Calculated properties

MgMnBi<sub>2</sub>S<sub>4</sub>Cl<sub>2</sub> (C2/m); DFT (r2SCAN) (remark: not the ground state); lattice parameter along the a axis: 12.53 Å; lattice parameter b: 3.864 Å; unit cell dimension c: 9.465 Å
TiSn<sub>3</sub>S<sub>7</sub>Se (R3m); DFT (r2SCAN); lattice parameter along the a axis: 7.450 Å; unit cell dimension c: 17.47 Å
Ga3AlP2As2 (Pm); hybrid DFT (HSE06); lattice parameter along the a axis: 6.461 Å; lattice parameter b: 3.925 Å; unit cell dimension c: 6.799 Å; ρ: 4.314 g/cm3; nearest-neighbor distance averaged over all atoms: 2.387 Å; average distance between As and its 4 nearest neighbours: 2.441 Å
Ti6TaCo5 (Immm); DFT-PBEsol; lattice parameter along the a axis: 4.202 Å; lattice parameter b: 6.029 Å; unit cell dimension c: 12.60 Å
MgCdTe2 (Pmn21); DFT (r2SCAN); lattice parameter along the a axis: 4.609 Å; lattice parameter b: 7.957 Å; unit cell dimension c: 7.534 Å
Y2Pt (Pnma), Pd substituting for Pt, 1 in 8; DFT (r2SCAN); lattice parameter along the a axis: 7.147 Å; lattice parameter b: 4.805 Å; unit cell dimension c: 8.814 Å; average distance from the impurity site to the 7 nearest atoms: 2.980 Å; ΔV/V (per-atom volumes): 0.181 %
Ta<sub>6</sub>S<sub>11</sub>Br (P31m), intermediate pair; r²SCAN+D3(BJ); lattice parameter along the a axis: 5.811 Å; unit cell dimension c: 24.15 Å; minimum Br–Br separation: 6.063 Å
SnZnSe<sub>2</sub> (Pmn2<sub>1</sub>); rev-vdW-DF2; lattice parameter along the a axis: 4.207 Å; lattice parameter b: 11.82 Å; unit cell dimension c: 4.223 Å; ρ: 5.409 g/cm3; nearest-neighbor distance averaged over all atoms: 2.647 Å; average distance between Se and its 4 nearest neighbours: 2.738 Å
TiNbGa6 (P4/mmm), Si substituting for Ga (next to 8 Ga and 4 Nb), 1 in 24; DFT (r2SCAN); lattice parameter along the a axis: 3.761 Å; unit cell dimension c: 8.751 Å; average distance from the impurity site to the 12 nearest atoms: 2.810 Å; ΔV/V (per-atom volumes): -0.493 %
YCoSb<sub>2</sub> (P4/nmm); DFT-PBEsol; lattice parameter along the a axis: 4.273 Å; unit cell dimension c: 9.318 Å
CsMnTe<sub>2</sub> (P-1), Mn-site Pb (Pb<sub>Mn</sub>), 1 in every 8 substituted; DFT (r2SCAN); lattice parameter along the a axis: 4.017 Å; lattice parameter b: 7.446 Å; unit cell dimension c: 10.75 Å; average distance from the impurity site to the 5 nearest atoms: 3.044 Å; ΔV/V (per-atom volumes): 3.025 %
NaBeSb (P6<sub>3</sub>/mmc), Sb-site Si (Si<sub>Sb</sub>), 1 in every 8 substituted; DFT (r2SCAN); lattice parameter along the a axis: 4.120 Å; unit cell dimension c: 9.233 Å; average distance from the impurity site to the 3 nearest atoms: 2.239 Å; ΔV/V (per-atom volumes): -2.307 %